Calculated properties

At the r²SCAN+U level, RuCuO4 (#65) shows a V/N of 10.2 Å³/atom.